Computed values

Task: estimate the ωB97M-V/SMD//B3LYP-D4 with 12 explicit outer waters result for [Ce(H3SiO4)2(OH)(H2O)4]⁰(aq) (capped trigonal prismatic, doublet, ligand bound by 2 O, protonated at O ×6; ligand, in any protonation state: silicate).
Answer: total intrinsic atomic orbital charge on the outer waters 0.17 e

Q: What does HSE06 give for the tungsten–oxygen complex (W_Hf–O_i) in ordered Hf0.5Zr0.5O2 in Pc (polar orthorhombic phase, Hf and Zr in alternate (001) planes, charge +1, spin 1/2, about C1 symmetry, nucleus: W with 7 O at 1.91 to 2.10 Å, part of the defect, 1.95 Å from the atom with the most spin) (remark: transition-metal guests' couplings missed their lab check; this charge is never the stable one; the PAW potential made test molecules' isotropic parts too large; the isotropic part lacks core polarization; in a test radical the isotropic part was over 25% off the all-electron value)?
A: The principal ¹⁸³W hyperfine value (smallest in size) is -30.4 MHz, the principal ¹⁸³W hyperfine value (middle in size) is -33.0 MHz and the principal ¹⁸³W hyperfine value (largest in size) is -34.2 MHz.

Q: What does harmonic transition-state theory on rev-vdW-DF2 give for the reaction SiH2I2* → SiH2I* + I* on Si-terminated Mo3Si(110) precovered with 3.0 CO per nm² (1.35 nm² cell) (remark: this method missed its lab check on clean surfaces' barriers; an adsorbed state may be short-lived)?
A: The log10 of the backward rate constant in s⁻¹ (300 °C, per site at unit coverages) is 7.0.

Task: estimate the PBE0-D3(BJ)/SMD//B3LYP-D4 result for the aqueous cleavage of the W-O bond of WO2(OH)-OWO2OH (a cluster model of WO3) by oxalic acid (microsolvated by 3 extra waters, 1 mol/L etchant, metal binds the entering ligand first) (remark: this method missed its lab check; no saddle was found, so a constrained structure stands in for it; includes the metal's uptake of water; the metal may hold too few waters; forms with a further bridge, which can be much lower, were left out).
Answer: Gibbs energy of the second transition state relative to the separated reactants (W-O forms, 25 °C) 1.4 kJ/mol

Q: What does r2SCAN on HSE06 geometries give for Be on Si's site next to Ge on Si's site in 4H-SiC in P63mc (4H polytype, charge -1, spin 1/2, on the hexagonal site of Si and the hexagonal site of Si, about C1 symmetry, nucleus: C with 4 Si at 1.89 to 1.90 Å, 2.96 Å from the atom with the most spin) (remark: in a test radical the isotropic part was over 25% off the all-electron value)?
A: The isotropic ¹³C hyperfine coupling a is 16.8 MHz and the axial ¹³C hyperfine coupling b (A∥ = a + 2b) is 7.99 MHz.

Q: What does RPBE//r2SCAN+rVV10 give for the ligand transfer F* + Hacac → acac* + HF, which hands acac to a top Al atom (originally bonded to 5 F) on non-crystalline AlF3 (surface area of 1.39 nm² per cell) (remark: not checked against measurements; one site of one small amorphous model; the product has a lower form)?
A: The reaction energy (from the separated reactants to the separated products) is 0.82 eV and the desorption energy of the gaseous product is 1.05 eV.

Q: What does transition-state theory on ωB97M-V//r2SCAN+rVV10 give for the reaction NH3(g) + CH3* → NH2* + CH4(g) (exchange with a surface group; the molecule's H atom bonds to the surface group's C atom, and the rest of the molecule stays on the surface) at a surface Ga atom on otherwise clean GaN(10-10), with one Al atom in the nearest like top site that isn't bonded to the site (a neighbouring N bears H, 1.32 nm² cell) (remark: not checked against measurements)?
A: The log10 of the rate of crossing the barrier in s⁻¹ (from the gas at 1 Torr, per free site, 700 °C) is 3.4, the log10 of the rate of crossing the barrier in s⁻¹ (from the gas at 1 Torr, per free site, 900 °C) is 3.2, the log10 of the rate of crossing the barrier in s⁻¹ (from the gas at 1 Torr, per free site, 1100 °C) is 3.1, the log10 of the rate constant of crossing the barrier in s⁻¹ (from the adsorbed state, 700 °C) is 5.1, the log10 of the rate constant of crossing the barrier in s⁻¹ (from the adsorbed state, 900 °C) is 6.5 and the log10 of the rate constant of crossing the barrier in s⁻¹ (from the adsorbed state, 1100 °C) is 7.6.

Task: estimate the LDA on r2SCAN+rVV10 geometries result for an unsupported 6-cation-layer (111) slab cleaved from ferroelectric o-Hf0.5Zr0.5O2 (Pca21) (polar axis c, Hf and Zr in alternate planes, with 1 × (OH⁻ added on the positive face and H⁺ added on the negative face), doped with 2 La for Hf and 1 O vacancy per 45 Å² cell, dopants in the outermost cation layer at the polarization's negative face) (remark: not checked against measurements; sensitive to the arrangement of H).
Answer: change on doping in the vacuum-level step (polarization's positive face minus polarization's negative face) 0.60 eV

Task: estimate the HSE06 on r2SCAN geometries result for AlN (hexagonal, P63mc) with 2.78% Pb occupancy on the Al site (1.3×10²¹ cm⁻³) (neutral dopants on a regular lattice, r2SCAN cell of the dopant-free crystal, SOC off) (remark: not checked against measurements).
Answer: calculated band gap of the undoped host 5.582 eV and calculated gap between the doped cell's filled and empty bands (at the sampled k-points) 1.121 eV

Task: estimate the r2SCAN+rVV10 result for OH/GaP(110), clean surface (adsorbed without dissociation, 0.80/nm²) (remark: this method missed its lab check).
Answer: adsorption energy (negative if bound) -2.54 eV

Q: What does r2SCAN+rVV10 give for the band of the symmetric Mo-N stretch of N bonded to two C and two Mo (mixed with the motion of the slab's own bonds; one mode per cell) at the reacting site before the step NMe2* + H* → HNMe2 (earlier: HNMe2 dissociates at a bond to H) on bare (110)-oriented Mo (in-plane cell area of 1.1 nm²) (remark: not checked against measurements)?
A: The infrared intensity (per cell, field normal to the surface) is 2.0 km/mol.

Q: What does ωB97X-D3(BJ) give for the gas-phase GaH2(C2H5)···AlH3 adduct formed prior to ligand exchange to GaH3 and AlH2(C2H5) (2S+1 = 1)?
A: The Ga-C distance (bond that the reaction breaks) is 1.96 Å, the Ga-C Mayer bond order (bond that the reaction breaks) is 1.03, the Al-H distance (bond that the reaction breaks) is 1.74 Å, the Al-H Mayer bond order (bond that the reaction breaks) is 0.50, the Ga-H distance (bond that the reaction forms) is 1.76 Å and the Ga-H Mayer bond order (bond that the reaction forms) is 0.44.

Task: estimate the r2SCAN-D4//ωB97X-D3(BJ) result for the reactant-side complex (gas-phase oxidative addition, Mo(CH2CHCHCH2)2 + Si2H6 → Mo(CH2CHCHCH2)2(SiH3)2) (2S+1 = 3) (remark: not checked against measurements).
Answer: enthalpy at 298 K relative to the separated reactants -48.2 kJ/mol

Q: What does PBEsol on HSE06 geometries give for C on O's site next to Ca on Hf's site in monoclinic HfO2 in P21/c (charge 0, spin 1, on the O site with 3 Hf at a mean 2.08 Å, about C1 symmetry) (remark: such values missed their lab check; not corrected for spin contamination; values under 150 MHz may be the supercell's)?
A: The zero-field splitting D (spin-spin part only) is 13908 MHz and the size of the zero-field splitting E (spin-spin part only) is 127 MHz.

Task: estimate the PBE0-D3(BJ)/SMD//B3LYP-D4 result for the aqueous reaction in which F⁻ breaks the Ge-Ge bond of the Ge model cluster Ge(GeH3)(OH)F-GeH3 (explicit solvation by 3 further H2O, 1 mol dm⁻³ etchant, associative mechanism as an alternative to the lowest route found) (remark: this method missed its lab check; rough, as a constrained structure stands in for a saddle; ωB97M-V's barriers for Ge and SiGe are far above those from measured etch rates).
Answer: Gibbs energy barrier at 25 °C (largest rise from the reactants or any minimum reached first) 119.9 kJ/mol

Task: estimate the optB88-vdW//rev-vdW-DF2 result for Ru(hfac)2(CO)2 adsorbed on Ru(0001) precovered with 13.2 Al per nm² (1.59 nm² cell, hfac: hexafluoroacetylacetonate) (remark: the same calculation in rev-vdW-DF2 missed its lab check on clean surfaces; the surface itself rearranges; an adsorbed state may be short-lived; the search may have missed a lower arrangement of the layer).
Answer: adsorption energy (negative if bound) -3.01 eV